Calculated properties

Within G0W0@r2SCAN + r2SCAN+rVV10 relaxation energies, Au_i in ordered GeSe0.25S0.75 in P-1 (atomically ordered alloy) (remark: a lower state may be missing; spin-orbit coupling matters here, and is left out; less sure for a partly filled d or f shell; not converged with the cell's size; not checked against measurements) is found to have a (−/+) thermodynamic transition level above the valence band edge of 1.16 eV.

Within DFT-HSE06, Pt_As in monoclinic diarsenic triselenide in P2_1/c (site 4e (3 × Se, mean bond length 2.42 Å)) (remark: spin-orbit coupling matters here, and is left out; less sure for a partly filled d or f shell; a charge may not be stable) is found to have a (2−/−) thermodynamic transition level above the valence band edge of 1.63 eV, a (2−/−) thermodynamic transition level below the conduction band edge of 0.40 eV, a (3−/2−) thermodynamic transition level above the valence band edge of 1.67 eV and a (3−/2−) thermodynamic transition level below the conduction band edge of 0.36 eV.